First-principles data

When Zn4GeSiO8 (space group P3m1) is calculated with r²SCAN, the volume per atom is 11.0 A^3/atom.

We ran PBE on MoCo (space group P4/mmm) and found that its volume per atom is 13.4 A^3/atom.

We ran PBEsol on Cd3HgTe4 (space group Cm) (+2% isotropic strain within the (100) plane) and found that its volume per atom is 35.1 A^3/atom.

We ran PBE on Hf3Ag (space group Pm-3m) and found that its volume per atom is 20.8 A^3/atom.